scission of surface-bound CCN into surface-bound CN and a carbon adatom on Ir(111) by r²SCAN+rVV10//rev-vdW-DF2 (remark: the same calculation in rev-vdW-DF2 missed its lab check) → activation barrier relative to the adsorbed reactant 1.15 eV